Simulation summary

Calculations on FeCo3Ni3 [R3m] with PBEsol yield a density of states N(E) averaged over approximately E_F ± 0.2 eV of 1.153 states/eV per atom, a spin polarization around the Fermi energy of -65.88 % and a largest local spin magnetic moment μ_spin of 2.348 μB.
With HSE12, we obtain for the (100) facet of copper silicide (Cu8Si) [I4/mmm, #139] (7.5 Å film) (remark: doubtful: it includes the strain energy of another functional's geometry) a surface energy of 1.46 J/m².
Calculations on the (11-20) facet of Al4PAsSb2 [P3m1, #156] (4.1 Å film) with HSE06 yield a surface energy of 0.50 J/m².
Calculations on Mn replacing vanadium (Mn_V) (site 1 of 2) in vanadium oxide (V2O3) [Ia-3, #206] (1 in 16) with PBEsol yield a density of states N(E) averaged over approximately E_F ± 0.4 eV of 0.693 states/eV per atom, a spin polarization around the Fermi energy of 94.27 %, a total spin moment per cell of 33.98 μB and a largest local spin magnetic moment μ_spin of 3.874 μB.
Calculations on Cd replacing Ga (Cd_Ga) (site 2 of 3) in barium gold gallium germanide (Ba2Au3Ga4Ge) [C222, #21] (1 in 12) with HSE06 yield a density of states N(E) averaged over approximately E_F ± 0.4 eV of 0.421 states/eV per atom.
With HSE06, we obtain for Ni8B3C [P422] a ΔH_f of -0.02 eV per atom.
With HSE06, we obtain for the (001) surface of Ir2Ni [Pnma] (7.9 Å film) an E_vac − E_F of 5.13 eV.
Calculations on the (100) facet of LaAgOSe [P4/nmm, #129] (6.1 Å film) with r²SCAN yield an electron affinity of 2.64 eV.
With r²SCAN, we obtain for Pb replacing In (Pb_In) (site 2 of 2) in thallium indium bromide (TlInBr3) [R3, #146] (1 in 6) a unit-cell parameter a of 7.960 Å, a cell parameter along the c axis of 20.13 Å, an average distance from the dopant site to its 6 nearest neighbors of 3.018 Å and a volumetric strain based on volume per atom of 0.444 %.
With TM, we obtain for the (010) surface of CsRbPdSe2 [Imm2] (15.2 Å film) (remark: doubtful: it includes the strain energy of another functional's geometry) a surface energy of 0.44 J/m².
Calculations on Al4PN3 [Pm-3m, #221] with RPA@r2SCAN (remark: doubtful: the cell and its end members may not have kept one structure) yield an energy of mixing ΔE_mix (reference states: AlN and AlP, both in space group Fm-3m) of 567.0 meV atom⁻¹.
With r²SCAN, we obtain for Pd replacing Cd (Pd_Cd) in stannite-type Cu2CdGeTe4 (1 in 4) (remark: doubtful: the k-mesh, or the interpolation on it, may be too coarse) a unit-cell parameter a of 6.126 Å and a cell parameter along the c axis of 12.00 Å.
With MS1, we obtain for a neutral P interstitial in In8PAs3Sb4 [R3m] (48-atom cell, from the pure elements) (remark: doubtful: it includes the strain energy of another functional's geometry) a formation energy E_f of 1.88 eV.
Calculations on Bi2S3O12 [C2/c, #15] with SCAN+rVV10 (remark: doubtful: it includes the strain energy of another functional's geometry) yield a ΔH_f of -1.55 eV per atom. Experimentally, Bi2S3O12 (phase not stated) has a formation enthalpy of -2544.3 kJ/mol (298 K).
With N12, we obtain for a neutral N vacancy defect (v_N) in lanthanum cobalt nickel nitride (La2CoNiN) [P4/mmm, #123] (30-atom cell) a density of states N(E) averaged over approximately E_F ± 0.4 eV of 0.737 states/eV per atom.
With HSE06, we obtain for the (100) surface of CaAuInGa [C2/m] (10.4 Å film) (remark: doubtful: it includes the strain energy of another functional's geometry) a surface energy of 0.75 J/m².
With r2SCAN+D3(BJ)+SOC, we obtain for La replacing Nb (La_Nb) in 211 MAX phase Nb2AlC (1 in 16) (remark: doubtful: it includes the strain energy of another functional's geometry) a substitutional energy of 3.16 eV.
Calculations on the (110) surface of Ba2V2O7 [C2/m] (18.5 Å film) with HSE06 yield a ⟨d_NN⟩ of 1.852 Å, a film thickness t from the outermost nuclear positions of 16.37 Å and a minimum interatomic distance of 1.659 Å.
Calculations on the (010) facet of Pd3Au4 intermetallic [Immm, #71] (3.9 Å film) with HSE06 yield a calculated energy gap of 0.00 eV.
Calculations on MgZr3Ir2NiGa2 [Amm2, #38] with HSE06 yield a density of states N(E) averaged over approximately E_F ± 0.4 eV of 0.432 states/eV per atom.
With PET-MAD-S 1.6 (machine-learned potential), we obtain for Sc3As2S [C2/m, #12] a bulk modulus K of 85 GPa.
Calculations on the (001) facet of zirconium tantalum nitride (Zr4TaN4) [I4/m, #87] (9.2 Å film) with r2SCAN+SOC yield an E_vac − E_F of 2.94 eV.
Calculations on a (100) film of ZrTiAg intermetallic (about 9 Å thick, with Hg for the outermost Ag) with PBEsol (remark: doubtful) yield a net magnetization of 0.11 μB per atom.
Calculations on PtSbSe [P3m1, #156] with HSE06 (remark: doubtful: it includes the strain energy of another functional's geometry) yield a ΔH_f of -0.42 eV per atom.